Simulation summary

1. dysprosium niobate (DyNbO4) (#141): r2SCAN, of the electrons alone, at long wavelengths birefringence 0.151, RI 1.947
2. ordered Hf0.875Ti0.125O2 (#1): r2SCANh, of the electrons alone, at long wavelengths birefringence 0.058, RI 2.165
3. InAlTe3 (Cc): r2SCAN, of the electrons alone, at long wavelengths birefringence 0.139, RI 2.825
4. Zn2GeS4 (I-4): r2SCAN, of the electrons alone, at long wavelengths birefringence 0.001, RI 2.391
5. Nb2LiO5 (#63): PBEsol+U, of the electrons alone, at long wavelengths birefringence 0.299, RI 2.297
6. zircon (ZrSiO4): r2SCANh, of the electrons alone, at long wavelengths birefringence 0.051, RI 1.926; vs experimental value: size of the birefringence 0.055 (zircon, single crystal, visible), refractive index 1.96 (zircon)
7. Na2ZnSiO4 (Pc): r2SCAN, of the electrons alone, at long wavelengths birefringence 0.020, RI 1.625
8. Ba3Ge2Sb4 (#14): r2SCAN, of the electrons alone, at long wavelengths birefringence 0.337, RI 3.472
9. Ga6Ba5O14 (#36): r2SCAN, of the electrons alone, at long wavelengths birefringence 0.017, RI 1.853
10. HgY2O4 (#227): r2SCANh, of the electrons alone, at long wavelengths birefringence 0.000, RI 2.063
11. Ga6La4O15 (#46): r2SCAN, of the electrons alone, at long wavelengths birefringence 0.038, RI 1.961
12. ordered GaTe0.25Se0.75 (#186): r2SCAN, of the electrons alone, at long wavelengths birefringence 0.347, RI 2.721
13. ScSbSe3 (#160): r2SCAN, of the electrons alone, at long wavelengths birefringence 0.732, RI 3.483
14. ordered Mg0.2Zn0.8Se (#156): HSE06, of the electrons alone, at long wavelengths birefringence 0.003, RI 2.366
15. double perovskite tricalcium tungstate: r2SCAN, of the electrons alone, at long wavelengths birefringence 0.038, RI 2.011
16. Ti8SrBa7O24 (#107): HSE06, of the electrons alone, at long wavelengths birefringence 0.108, RI 2.215
17. In5Bi3Se12 (#230): HSE06+D3, of the electrons alone, at long wavelengths birefringence 0.000, RI 3.257
18. tricalcium aluminate (Ca3Al2O6) (#148): PBE0, of the electrons alone, at long wavelengths birefringence 0.014, RI 1.697; vs experimental value: Ca3Al2O6 (Pa-3): refractive index 1.71 (at 589 nm, 298 K)
19. Ca2Ga6O11 (Pnnm): PBE0, of the electrons alone, at long wavelengths birefringence 0.041, RI 1.802
20. Ti5La4Te3O24 (#1): r2SCANh, of the electrons alone, at long wavelengths birefringence 0.207, RI 2.062
21. NiBi2O6 (#149): r2SCAN+U, of the electrons alone, at long wavelengths birefringence 0.001, RI 3.151
22. layered perovskite strontium pyroniobate (#36): HSE06, of the electrons alone, at long wavelengths birefringence 0.103, RI 2.017; vs experimental value: refractive index 2.06 (at 589 nm, least principal value)
23. CoLi8O6 (#185): HSE06, on the structure from r2SCAN+U, of the electrons alone, at long wavelengths birefringence 0.000, RI 1.806
24. delafossite silver indium oxide: r2SCANh, of the electrons alone, at long wavelengths birefringence 0.072, RI 2.176
25. AgInSe2O8 (#12): r2SCAN, of the electrons alone, at long wavelengths birefringence 0.073, RI 1.811
26. ScAgS2 (#160): HSE06+D3, of the electrons alone, at long wavelengths birefringence 0.070, RI 2.611
27. beta-lithium phosphate: r2SCAN, of the electrons alone, at long wavelengths birefringence 0.013, RI 1.562; vs experimental value: refractive index 1.567 (lithiophosphate, at 589 nm, greatest principal value)
28. Zr7Sr2O16 (#148): HSE06, of the electrons alone, at long wavelengths birefringence 0.038, RI 2.046
29. BaCa2As2O8 (#148): HSE06, of the electrons alone, at long wavelengths birefringence 0.009, RI 1.760
30. Mg3NiO4 (Pm-3m): HSE06, on the structure from r2SCAN+U, of the electrons alone, at long wavelengths birefringence 0.000, RI 1.882
31. Na2SnF6 (P42/mnm): r2SCAN0, of the electrons alone, at long wavelengths birefringence 0.009, RI 1.350
32. magnesium hafnate (MgHfO3) (#148): HSE06, of the electrons alone, at long wavelengths birefringence 0.119, RI 1.886